Simulation summary

## elemental silicon (Fd-3m, No. 227), Ag interstitial at the 90° Shockley partial dislocation, Burgers vector 1/6⟨112⟩, line along ⟨110⟩, glide plane (111), core structure: glide set, with the single-period reconstruction, one defect per 15.4 Å of line
DFT-r2SCAN results
distance from Ag to its nearest atom (in the bulk, charge +1): 2.50 Å
Löwdin charge of Ag (in the bulk, charge +1): 0.88 e

## Ge (Fd-3m), interstitial Ag at the 90° Shockley partial, Burgers vector 1/6⟨112⟩, line along ⟨110⟩, glide plane (111), core structure: glide set, with the double-period reconstruction, one defect per 16.1 Å of line
DFT-r2SCAN results
distance from Ag to its nearest atom (in the bulk, charge +1): 2.60 Å
Löwdin charge of Ag (in the bulk, charge +1): 0.84 e

## an extra Ag atom in amorphous AlN, charge -1, mean over cells' lowest sites
DFT-r2SCAN results
remark: this method missed its lab check; a learned potential made the glass
distance from Ag to its nearest atom: 2.31 Å